{"compound": "dissociation of adsorbed HCHO into adsorbed CH₂ and adsorbed O on the Ru/Si-terminated (110) surface of CsCl-type RuSi", "method": "optB88-vdW//rev-vdW-DF2", "remark": "the same calculation in rev-vdW-DF2 missed its lab check", "activation barrier from the adsorbed reactant [eV]": 0.98, "energy of the transition state relative to the gas-phase reactant [eV]": -0.06}
{"compound": "α-quartz SiO₂", "system": "complex of F at the O position and the Si vacancy (FO–VSi), charge +1, atom: F with 1 Si at 1.58 Å, part of the defect", "method": "r²SCAN ΔSCF", "remark": "such values missed their lab check, which had only other elements; an unsure alignment", "core-level F 1s binding-energy shift (relative to F on O's site at charge +1) [eV]": -3.59, "initial-state part of the F 1s shift (relative to F on O's site at charge +1) [eV]": -3.87}
{"compound": "a bilayer of H-WSTe (S-W-Te from the bottom) on MoSe2 in AbA CaC stacking", "system": "sites lettered from the bottom, anions in capitals, strained to a common lattice", "method": "r²SCAN+rVV10", "remark": "not checked against measurements", "valence band maximum relative to the vacuum above (at Γ) [eV]": -3.816, "share of the valence band maximum on layer 1 from the bottom [%]": 57, "share of the valence band maximum on layer 2 from the bottom [%]": 43, "conduction band minimum relative to the vacuum above (at 0.56 of the way from Γ to K) [eV]": -3.060, "share of the conduction band minimum on layer 1 from the bottom [%]": 4, "share of the conduction band minimum on layer 2 from the bottom [%]": 96}
{"compound": "t-phase HfO₂ (P42/nmc) with 3.12% Mg (cation-site basis) and 1.56% compensating O vacancies (O-site basis)", "system": "on a (111) polar-phase template at 0% epitaxial strain, in its own energetically favored orientation, one Hf₃₁MgO₆₃ quasirandom configuration", "method": "HSE06 on r²SCAN+rVV10 geometries", "remark": "the same calculation in r2SCAN+rVV10 missed its lab check; the tetragonal cell is distorted, and is tetragonal only on average", "energy relative to the polar Pca21 film [meV per formula unit]": 48.4}
{"compound": "rutile SnO₂", "space_group": "P4₂/mnm, tetragonal", "system": "O interstitial (Oᵢ), charge +1, C1 but nearly C2 symmetry, local vibrational mode: the 2nd highest of 2, in a phonon gap", "method": "r2SCAN", "remark": "its lab check passed, but had no case like this", "harmonic wavenumber [cm-1]": 416, "harmonic wavenumber (¹⁸O in place of ¹⁶O at the defect's O) [cm-1]": 407, "harmonic wavenumber (¹⁸O in place of ¹⁶O at an O 1.33 Å from the defect's O) [cm-1]": 404}
{"compound": "Si₀.₅Ge₀.₅(100)(2×1) with two Cl per dimer (one on each atom)", "system": "etch step (*Ge)SiCl3 + *Ge-Cl → *Ge-*Ge + SiCl4(g), where the two that stay were already bonded before the step (SiCl4 leaving, with a neighbour's Cl; once the site has reacted with 2 HCl), reacting Si initially has nearest neighbors Cl at 2.03, 2.03 and 2.04 Å and Ge at 2.43 Å and loses its bond to the one at 2.43 Å, 1.22 nm² cell", "method": "HSE06-D3(BJ)//r²SCAN+rVV10 with a ωB97M-V cluster correction", "remark": "not checked against measurements; includes the strain of a crowded layer; may include the relief of strain in an etched pit; one random arrangement of the alloy", "reaction energy (to the adsorbed products, before desorption) [eV]": 0.25}
{"compound": "rutile TiO₂ supercell (8 formula units) containing 1 oxygen vacancy and 2 Al substituting for Ti", "system": "(110) film with in-plane lattice fixed to IrO₂, most favorable arrangement found, space group Cm, No. 8, a ≤ b in the ideal rutile frame", "method": "PBEsol on r²SCAN+rVV10 geometries", "remark": "this method missed its lab check", "optical permittivity along a": 5.71, "optical permittivity along b": 5.71, "optical permittivity along c": 6.10}
{"compound": "a-In–Ga–Zn–O with cation ratio In:Ga:Zn = 4:2:3", "system": "O atom (bonded to 2 In and 1 Ga at 1.87 to 2.14 Å), quenched, defect-free, sample ID 2", "method": "LAK on r²SCAN geometries", "remark": "such values missed their lab check; a learned potential made the glass; the sign means little, as η is near 1", "quadrupole coupling C_Q of ¹⁷O [MHz]": -3.96}
{"compound": "surface-bound CHCCH on PtSi (011) in the b < a < c axis setting, Si-terminated", "method": "rev-vdW-DF2", "shortest bond from adsorbate C to surface Si [Å]": 1.90, "C-H bond length within the adsorbate [Å]": 1.09, "longest C-C bond length within the adsorbate [Å]": 1.32}
{"compound": "4H-SiC(0001) with one Si–H bond at every outermost Si atom", "system": "band of the antisymmetric deformation of CH3 bonded to Si (6 modes per cell) at the reacting site after the step Si-H* + SiMe3(NMe2) → Si-SiMe3* + HNMe2, 1.0 nm² surface cell", "method": "PBEsol", "remark": "not checked against measurements; the product may have lower forms", "infrared intensity (per cell, field normal to the surface) [km/mol]": 5.0}
{"compound": "gaseous GaMe2(StBu)", "system": "name: (tert-butanethiolato)dimethylgallium", "method": "binary-encounter-Bethe (BEB) theory on Hartree-Fock orbitals with an ωB97M-V threshold", "remark": "not checked against measurements", "electron-impact ionization rate coefficient (Maxwellian electrons, kT = 2 eV) [m³/s]": 6.8e-16, "electron-impact ionization rate coefficient (Maxwellian electrons, kT = 3 eV) [m³/s]": 5.1e-15, "electron-impact ionization rate coefficient (Maxwellian electrons, kT = 5 eV) [m³/s]": 3.2e-14, "electron-impact ionization rate coefficient (Maxwellian electrons, kT = 10 eV) [m³/s]": 1.6e-13}
{"compound": "β-Ga₂O₃", "space_group": "C2/m, monoclinic", "system": "O vacancy (VO), O site, CN = 3 (Ga), d_avg = 1.87 Å, M = 1 μB (q = +1), 0 μB (q = 0), metastable at q = +1", "method": "HISS", "remark": "one charge is never the lowest (negative U); such values missed their lab check", "emission width at 0 K (electron capture at charge +1) [eV]": 0.56}
{"compound": "wurtzite GaN", "space_group": "P63mc", "system": "Ge on Ga's site next to interstitial H, charge 0, Cs symmetry, local vibrational mode: the 2nd highest of 3", "method": "r2SCAN", "share of the mode's kinetic energy (on the defect's H)": 0.95, "angle of the motion from the c axis (for the defect's H) [degrees]": 88}
{"compound": "Hf₀.₅Zr₀.₅O₂ (Pca2₁) doped with Te at 3.12% of the cation sublattice", "system": "zero stress, single Zr₁₆Hf₁₅TeO₆₄ SQS, lowest-energy unconstrained switching path found, 32 f.u. reversed", "method": "r²SCAN+rVV10", "volume per cation site (at the transition state) [Å³]": 33.41, "theoretical band gap (at the transition state) [eV]": 3.57}
{"compound": "bare Mo(110)", "system": "reaction [C6H5N]H* + Ru(EtCp)2 → [C6H5N]Ru(EtCp)* + EtCpH (Ru(EtCp)2 = bis(ethylcyclopentadienyl)ruthenium) at a full inhibitor layer of aniline (bound by aniline → C6H6N* + ½ H2; 2.6 per nm²), 1.54 nm² cell", "method": "r²SCAN+rVV10", "Bader charge of the reacting N atom at the transition state [e]": -1.27, "Bader charge of the reacting H atom at the transition state [e]": 0.22, "Bader charge of the reacting Ru atom at the transition state [e]": 0.83, "Bader charge of the reacting C atom at the transition state [e]": -0.09}
{"compound": "third transition state in the aqueous cleavage of the Si-O bond of SiF2-O in the ring SiF2O(SiH2O)4 (a cluster model of SiO2) by F⁻", "system": "3 further explicit waters, etchant at 1 mol/L, associative path; at this point: 3 H transfers", "method": "B3LYP-D4/C-PCM", "Si-O distance (bond to the leaving group) [Å]": 1.815, "magnitude of the imaginary frequency [cm-1]": 403}
{"compound": "Bi5 cluster on W(110)", "system": "minimum-energy surface-parallel geometry", "method": "r²SCAN+rVV10", "shortest Bi-Bi distance within the cluster [Å]": 3.20, "shortest distance to a surface W atom [Å]": 2.77, "net Bader charge on the cluster [e]": -0.77, "net Hirshfeld spin moment on the cluster [μB]": 0.0, "adhesion energy against the free cluster frozen in this shape (positive if bound) [eV]": 17.70}
{"compound": "m-HfO₂(1̄11) surface with mixed hydroxylation, 2.3 bridging and 2.3 terminal OH per nm²", "system": "reaction (O)2Hf(NEtMe)2* + H2O → (O)2Hf(NEtMe)(OH)* + HNEtMe (co-reactant's ligand exchange; following O-H* + Hf(NEtMe)4 → O-Hf(NEtMe)3* + HNEtMe and then O-H* + O-Hf(NEtMe)3* → (O)2Hf(NEtMe)2* + HNEtMe; the grafted Hf is bonded to three O of the surface), 1.31 nm² supercell", "method": "HSE06-D3(BJ)//r²SCAN+rVV10", "remark": "not checked against measurements", "adsorption energy before reaction (negative if bound) [eV]": -1.26, "reaction energy (from the separated reactants to the separated products) [eV]": 0.15, "reaction energy (from the separated reactants to the separated products, at the best site found) [eV]": -0.58, "reaction energy (from the separated reactants to the adsorbed products, before desorption) [eV]": -1.21, "desorption energy of the gaseous product [eV]": 1.36}
{"compound": "bare TiN(100)", "system": "reaction [C6H5N]H* + WF6 → [C6H5N]WF5* + HF at a full inhibitor layer of aniline (bound by aniline → C6H6N* + ½ H2; 4.5 per nm²), less one molecule per cell,, 1.78 nm² cell, gas at 10 Pa", "method": "transition-state theory on optB88-vdW//r²SCAN+rVV10", "remark": "not checked against measurements; from a constrained structure, not a true saddle; the adsorbed precursor is ionized, so this holds only at about one per cell; the top may be a constrained point on the way into the layer; with estimated vibrations", "log10 of the rate constant of the reaction from the adsorbed state in s⁻¹ (400 °C)": 8.7}
{"compound": "Si–O bond cleavage in Si(OSiH₃)₂(OCH₃)-OSiH₃ (a cluster model of SiO₂) by HF₂⁻ in aqueous solution", "system": "associative attack at 1 molar etchant, with 3 more water molecules included explicitly", "method": "LC-ωPBE-D3(BJ)/SMD//B3LYP-D4", "remark": "this method missed its lab check", "Gibbs energy of the reactant complex relative to the separated reactants (25 °C) [kJ/mol]": 31.9, "Gibbs energy of the first transition state relative to the separated reactants (Si-F forms, 25 °C) [kJ/mol]": 60.5, "Gibbs energy of the intermediate relative to the separated reactants (adduct, 25 °C) [kJ/mol]": 34.5, "Gibbs energy of the second transition state relative to the separated reactants (Si-O breaks and H transfer, 25 °C) [kJ/mol]": 67.8, "Gibbs energy of the product complex relative to the separated reactants (25 °C) [kJ/mol]": 24.7}
{"compound": "Ge4Se3S", "space_group": "P-1", "system": "F on Se's site, an ordered alloy, on the 2i site with 3 Ge neighbours at a mean 2.57 Å", "method": "r²SCAN+rVV10", "Bader charge of the F atom (defect charge +1) [e]": -0.77, "Bader charge of the F atom (defect charge -1) [e]": -0.79}
{"compound": "AlN(0001) with NH₂ (θ = 3/4) and NH₃ (θ = 1/4) coadsorbed on separate top-layer Al atoms", "system": "surface Al atom (bonded to 3 N, and to F of the adsorbate; 1.9 Å below the adsorbate-free surface's top heavy atom) beside reacted HF (split into F (on Al) and H (on N)), surface coverage 1.00 nm⁻²", "method": "r²SCAN+rVV10", "remark": "the slab has an unscreened polarization field; other products may be lower", "shortest bond length Al-N [Å]": 1.88, "longest bond length Al-N [Å]": 1.89, "bond length Al-F (to the adsorbate) [Å]": 1.72}
{"compound": "freestanding Hf₀.₅Zr₀.₅O₂ membrane with (1̄11) faces and 5 cation layers, derived from the monoclinic P21/c polymorph", "system": "Hf/Zr alternating plane by plane, after adsorption of 5 H₂O per side per 44 Å² cell", "method": "r²SCAN+rVV10", "remark": "not checked against measurements", "surface stress along the cell's 6.73 Å edge (positive if tensile) [N/m]": 1.25, "surface stress perpendicular to the cell's 6.73 Å edge (positive if tensile) [N/m]": 1.06, "magnitude of the shear surface stress along the cell's 6.73 Å edge [N/m]": 0.09}
{"compound": "an isolated pair of neutral Cu and Bi atoms", "system": "lowest electronic state found, relative to the separate atoms", "method": "scalar-relativistic ωB97M-V", "remark": "not checked against measurements; lacks spin-orbit coupling, which matters here", "interaction energy (1.8 Å apart) [eV]": 3.600, "interaction energy (2 Å apart) [eV]": 0.032, "interaction energy (2.2 Å apart) [eV]": -1.378}